Simulation summary

With HSE06-D3(BJ)//r2SCAN+rVV10, we obtain for the etch step (*O)3Si(CH3) + H2O(g) → (*O)3Si(OH) + CH4(g) (H2O replacing CH3) on a-SiO₂ with 4.1 Si-CH₃ groups/nm² (initial d(Si-O) = 1.62, 1.64, 1.67 Å and d(Si-C) = 1.85 Å at the reacting Si, 1.85 Å bond broken, cell area 1.45 nm²) (remark: one patch of a glass that a learned potential made; one site of one small amorphous model) a theoretical initial thin-slab band gap including surface states of 6.96 eV, a pre-reaction highest occupied energy level of the slab with respect to vacuum of -7.94 eV, a slab LUMO energy vs. vacuum before the reaction step of -0.98 eV and a theoretical transition-state bandgap of the thin slab with surface states of 6.71 eV.